Crystal  Space group  System  Method  Remark  Result
BaIrGa$_2$  R$\bar{3}$m, no. 166  -  LDA  -  mean density of states in a window of roughly ±0.2 eV centred on E$_F$ 0.707 states/eV per atom; average electron speed at the Fermi level 5.200 10⁵ m/s
In$_5$Ge  -  (010)-oriented film, thickness ≈ 8 Å, Sn substituted for the outermost In  r2SCAN  doubtful  mean density of states in a window of roughly ±0.2 eV centred on E$_F$ 0.538 states/eV per atom
Hf$_2$Zr$_3$Se$_7$Te$_3$  P1, no. 1  P on the Se site (P$_\text{Se}$) (site 4 of 7), on 1 of 14 sublattice sites  rev-vdW-DF2  -  mean density of states in a window of roughly ±0.4 eV centred on E$_F$ 0.178 states/eV per atom
Mn$_2$Fe$_2$Co  R$\bar{3}$m, no. 166  (10$\bar{1}$1) slab, 4.2 Å thick film  MACE-MPA-0 (machine-learned potential)  -  E$_{surf}$ 2.62 J/m^2
sanguite (potassium trichlorocuprate(II))  -  (0 1 0) slab, 13.7 Å thick film  PBEsol  not the ground state  E$_{surf}$ 0.19 J/m^2
Sn$_3$SiAs$_4$S$_4$  P1, no. 1  -  r2SCAN+D3(BJ)  -  atomic volume 26.3 Å³ per atom
K$_2$BaThS$_4$  P2/m, no. 10  neutral Ba self-interstitial (Ba$_\text{i}$), 32-atom cell, chemical potentials of the pure elements  r2SCAN  -  formation enthalpy 0.91 eV
Co$_5$PdHfGe$_4$  Amm2, no. 38  -  AM05  doubtful: it includes the strain energy of another functional's geometry  formation enthalpy -0.40 eV atom⁻¹
Nb$_3$W$_4$Mo$_4$  C2/m, no. 12  (1 0 0) slab, 14.3 Å thick film  r2SCAN+D3(BJ)  doubtful: it includes the strain energy of another functional's geometry  E$_{surf}$ 4.15 J/m^2
BeZnGe$_2$N$_4$  I$\bar{4}$, no. 82  Ga on the Ge site (Ga$_\text{Ge}$) (site 2 of 2), on 1 of 10 sublattice sites  r2SCAN+rVV10  -  substitution energy 1.18 eV
Rb$_3$CrH$_6$  Fm$\bar{3}$m, no. 225  (1 1 0) slab, 6.2 Å thick film  HSE06  -  computed E$_{gap}$ 3.45 eV
ZrTi2GeO8  Cmm2  neutral Ti-on-Ge antisite, 48-atom cell  HSE06  -  computed largest eigenvalue gap in the neighborhood of the Fermi level 3.389 eV; computed HOMO-LUMO energy gap ΔE$_{HL}$ 3.389 eV